First-principles data

amorphous InGaZnO4 (cooled at 3 K/ps), Zn atom (bonded to 4 O at 1.90 to 2.00 Å), defect-free, quenched sample 3
functional: r²SCAN with semicore states
remark: such values missed their lab check; a learned potential made the glass
C_Q(⁶⁷Zn): -19.3 MHz